{"formula": "Pca2_1 ZrO2 (001) slab in vacuum (6 cation layers)", "case": "polar axis c, at +1.5% biaxial strain, bare, faces named by its polarization as cut", "xc": "LDA on r2SCAN+rVV10 geometries", "remark": "not checked against measurements", "energy of the equally strained crystal that it was cut from relative to the bulk monoclinic (P21/c) phase without strain [meV per cation]": 87.1}
{"formula": "slab model of the antipolar orthorhombic Pbca HfO2 (100) surface (free-standing, 6 cation layers)", "case": "indexed on a 10.0 × 5.2 × 5.0 Å cell, at +3% biaxial strain, bare", "xc": "HSE06 on r2SCAN+rVV10 geometries", "remark": "not checked against measurements", "energy of the equally strained crystal that it was cut from relative to the bulk monoclinic (P21/c) phase without strain [meV per cation]": 139.4}
{"formula": "a free-standing (100) film of 6 cation layers cut from non-polar orthorhombic (Pbcn) Hf0.5Zr0.5O2", "case": "indexed on a 4.9 × 5.7 × 5.2 Å cell, Hf and Zr in alternate planes, at -3% biaxial strain, bare", "xc": "one-shot HSE06 on r2SCAN+rVV10 orbitals and geometries", "remark": "not checked against measurements", "energy of the equally strained crystal that it was cut from relative to the bulk monoclinic (P21/c) phase without strain [meV per cation]": 130.5}